compound, space group, case, method, remark, result
Cs2AgTaTe4, Fddd, -, HSE06, -, theoretical minimum direct energy gap 2.34 eV
Co2TiGe, "Fm-3m, #225", -, r2SCAN, -, width of the hyperbolic energy window 0.00 eV; chroma C* 7; CIE L* 78; a* -4; CIELAB b* -6; smallest principal value of ħω_p 2.95 eV
Y2Te5, Cmcm, -, Boltzmann equation in r2SCAN+D4, "without scattering by electrons; metallic, and in good metals electrons carry most of the heat; the lattice part leaves out scattering by electrons, so may be too high", directionally averaged lattice thermal conductivity κL at room temperature from the r2SCAN phonon BTE 2.69 W/m-K; smallest principal value of the lattice thermal conductivity tensor at room temperature from the Boltzmann transport equation with r²SCAN 0.56 W/m-K; maximum-to-minimum directional phonon thermal conductivity ratio at room temperature from vdW-corrected r²SCAN 6.69
Lu4Hf3O12, "P-1, #2", "temperature: 300, mass of: Lu, mass: 45.0", "Boltzmann equation in the hybrid HSE06, with Lu's mass set to 45", -, "orientationally averaged κph at room temperature from the BTE with HSE06 force constants and an artificial mass for one element 2.57 W/m-K; largest principal value of the HSE06 BTE lattice thermal conductivity tensor at room temperature after mass substitution on one element 3.06 W/m-K; smallest eigenvalue of κ_lat (HSE06, phonon BTE, T = 300 K, one element's mass altered) 2.16 W/m-K; ratio of maximum to minimum directional lattice thermal conductivity at room temperature from the Boltzmann transport equation with HSE06 and a modified atomic mass for one element 1.42; directionally averaged lattice thermal conductivity of the isotopically pure crystal at room temperature from the Boltzmann transport equation using HSE06, with an altered atomic mass for one element 2.58 W/m-K; average fractional linewidth Γ/ω at room temperature from the HSE06 phonon BTE with a fictitious mass for one atomic species 2.83 %"
ZrGeSb, P4/nmm, -, r2SCAN, -, "signed spin polarisation of the current (majority +, minority −) 0.00 %; smallest principal plasma frequency 2.34 eV; max. eigenvalue of the ωp tensor 5.17 eV; ρλ product 18.6 10⁻¹⁶ Ω m²; best-axis resistivity scaling figure of merit ρ0 × λ 13.8 10⁻¹⁶ Ω m²; product of bulk resistivity and mean free path along the least favourable axis 61.1 10⁻¹⁶ Ω m²"
(111) Ce3Sn5 surface, "Cmcm, #63", -, r2SCAN, -, surface formation energy 0.62 J/m^2
wolframite-type GaTaO4, "P2/c, #13", "temperature: 300, grain: 50, mass of: Ga, mass: 54.9", "Boltzmann equation in r2SCAN+U, with Ga's mass set to 54.9", -, "fraction of κL due to wave-like tunneling at room temperature from the r2SCAN+U Boltzmann transport equation with one element's atomic mass altered 4.73 %; 4ph share of the total scattering rate of heat-carrying phonons at room temperature (r2SCAN+U phonon BTE, mass substitution on one element) 3.3 %; mean free path above which phonons carry half of the heat at room temperature (Boltzmann transport equation, r²SCAN+U, altered mass for one element) 39.0 nm; κL along a at room temperature (r2SCAN+U BTE, one element's mass changed) 10.02 W/m-K; b-axis lattice thermal conductivity κl at room temperature from Boltzmann transport theory in r2SCAN+U, with one element assigned a different mass 6.92 W/m-K; c-axis lattice thermal conductivity at room temperature from the Boltzmann transport equation in r2SCAN+U with the atomic mass of one element modified 11.71 W/m-K"
LiTaO2, P63/mmc, -, QSGW, -, QSGW direct band gap 3.17 eV